| compound | symmetry | theory | result |
|---|---|---|---|
| Ba2Ag3In4Ge | P-4m2 | DFT (r2SCAN) | unscreened Drude plasma energy 4.09 eV; minimum unscreened plasma energy over polarizations 2.59 eV; position of the lowest plasmon resonance 10.26 eV; plasmonic quality factor −ε1/ε2 at 633 nm 0.62; solar energy absorption of an opaque layer 37 %; daylight transmission at 10 nm thickness 35 % |
| CH3CsN2O | P2_12_12_1 | r²SCAN+rVV10 | enthalpy of formation -0.75 eV per atom |